According to PBE0-D3(BJ), gaseous CuCp(C2H4) has a d_min(Cu-C), central atom to ligand of 1.980 Å, a longest Cu–C distance from central atom to ligand of 2.196 Å, an intrinsic atomic orbital charge on the central Cu of 0.97 e and a q(Cu) of the central atom from Bader analysis of 0.57 e.

At the ωB97X-D3(BJ) level, gaseous Cu(C2H4)⁻ (singlet, in loosely held pieces, anion of: (ethylene)copper) shows a shortest Cu–C interatomic distance of 4.216 Å.

At the PBE0-D3(BJ) level, gaseous CuCp(OH2) shows a d_min(Cu-C), central atom to ligand of 1.994 Å, a longest Cu–C distance from central atom to ligand of 2.561 Å, a d(Cu-O), centre to ligand of 1.960 Å, an intrinsic atomic orbital charge on the central Cu of 0.72 e and a q(Cu) of the central atom from Bader analysis of 0.51 e.

At the PBE0-D3(BJ) level, gaseous CuCp(py) (py: pyridine) shows a d_min(Cu-C), central atom to ligand of 2.192 Å, a longest Cu–C distance from central atom to ligand of 2.210 Å, a d(Cu-N), centre to ligand of 1.887 Å, an intrinsic atomic orbital charge on the central Cu of 0.79 e and a q(Cu) of the central atom from Bader analysis of 0.54 e.

At the ωB97X-D3(BJ) level, gaseous CuCp(OH2)⁻ (doublet, in loosely held pieces, anion of: aqua(cyclopentadienyl)copper) shows a shortest Cu–C interatomic distance of 2.439 Å and a r(Cu-O) of 5.321 Å.

At the PBE0-D3(BJ) level, gaseous Cu(hfac)(vtms) (hfac: hexafluoroacetylacetonate, vtms: vinyltrimethylsilane, SiC5H12) shows a shortest bond length from the central Cu to a ligand C atom of 1.976 Å, a longest Cu–C distance, centre to ligand of 1.982 Å, a center-to-ligand Cu-O distance of 1.941 Å, an IAO charge on the central Cu of 0.91 e and a Bader partial charge on the central copper atom of 0.77 e.

At the PBE0-D3(BJ) level, gaseous Cu(C5Me5) shows a d_min(Cu-C), central atom to ligand of 2.146 Å, a longest Cu–C distance from central atom to ligand of 2.150 Å, an intrinsic atomic orbital charge on the central Cu of 0.89 e and a q(Cu) of the central atom from Bader analysis of 0.51 e.